Simulation summary

dried amorphous SiO$_{2}$ with 1.4 × 10¹⁴ free OH/cm² and strained, exposed surface Si, bis(ethylcyclopentadienyl)ruthenium adsorbed on a full inhibitor layer of (dimethylamino)trimethylsilane (bound by SiMe3(NMe2) → SiC3H9* + C2H6N*; 0.7 per nm²), surface cell area 1.45 nm²; transition-state theory on HSE06-D3(BJ)//r2SCAN+rVV10 (remark: not checked against measurements; one patch of a glass that a learned potential made; the slab has a lower form; with estimated vibrations); Arrhenius E$_{a}$ for molecular desorption at 250 °C 1.05 eV; common logarithm of k$_{des}$ in s⁻¹ for the molecularly adsorbed species leaving intact at 150 °C 5.7; common logarithm of k$_{des}$ in s⁻¹ for the molecularly adsorbed species leaving intact at 250 °C 8.1; common logarithm of k$_{des}$ in s⁻¹ for the molecularly adsorbed species leaving intact at 350 °C 9.7